- a-InGaZnO4 model prepared by cooling at 270 K/ps, O atom (of a hydroxyl; neighbours Zn at 2.00 Å (which has 4 O), In at 2.16 Å (5 O), In at 2.60 Å (6 O); H at 0.977 Å; 0.98 Å from the defect) at interstitial H (charge +1; as a hydroxyl; nearest metals Zn at 2.3 Å, In at 2.5 Å, Zn at 2.8 Å, In at 2.9 Å and Zn at 3.1 Å): LAK on r2SCAN geometries (remark: such values missed their lab check; a learned potential made the glass) quadrupole coupling C_Q of ¹⁷O -5.86 MHz, field-gradient asymmetry η 0.49